Calculated properties

The etch step (*Si)SiHF2 + HF(g) + H2O(g) → *SiH + H2O(g) + SiHF3(g) (HF breaking the last Si-Si back bond, with H2O as the proton's relay) on Si(111) terminated with one H per outermost Si atom (1.15 nm² cell) was studied in transition-state theory on r2SCAN+rVV10 (remark: this method missed its lab check on barriers), where its log10(k/s⁻¹) from the adsorbed state at 25 °C equals -5.8, its log10(k/s⁻¹) from the adsorbed state at 250 °C equals 1.3 and its log10(k/s⁻¹) from the adsorbed state at 600 °C equals 5.0.
Within transition-state theory on HSE06-D3(BJ)//r2SCAN+rVV10, the reaction O-H* + O-WF5* → (O)2WF4* + HF (later ligand exchange; following O-H* + WF6 → O-WF5* + HF; the grafted W is bonded to one O of the surface) on amorphous SiO2 with an areal OH density of 4.1 groups/nm² (1.45 nm² cell) (remark: r2SCAN+rVV10 missed its lab check on barriers; one patch of a glass that a learned potential made) is found to have a log10 of the rate coefficient for crossing the barrier, in s⁻¹, at 100 °C of -2.7, a log10 of the rate coefficient for crossing the barrier, in s⁻¹, at 200 °C of 0.1, a log10 of the rate coefficient for crossing the barrier, in s⁻¹, at 300 °C of 1.9 and a log10 of the rate coefficient for crossing the barrier, in s⁻¹, at 400 °C of 3.1.